First-principles data

When an F atom (in ClF, which has no bond to the surface; bonded to Cl) of reacted ClF3 (split into ClF (with no bond to the surface), CH3F (with CH3 from the slab, with no bond to the surface) and F (on Si)) on low-cristobalite SiO₂(101) with surface Si–CH₃ species at an areal density of 4.9 nm⁻² (adsorbate coverage of 0.61 per nm²) is calculated with r2SCAN+rVV10 (remark: other products may be lower), the bond length F-Cl is 1.64 Å and the height above the adsorbate-free surface's top heavy atom is 2.0 Å.